Q: What does PBE+D3(BJ) give for MoWTa₂S₈ (Pmm2, #25) (+2.4% uniaxial strain along [100], other dimensions held)?
A: The mean density of states in a window of roughly ±0.4 eV centred on E_F is 0.408 states/eV per atom, the E_strain is 6.681 meV per atom and the uniaxial stress σ (positive in tension) is 4.944 GPa.

Q: What does PET-OMat-S (machine-learned potential) give for Al₂CuRu (P4/mmm, #123) (-2% biaxial strain in the (100) plane) (remark: without LO-TO splitting)?
A: The highest-frequency Γ mode without LO–TO splitting is 436 cm-1.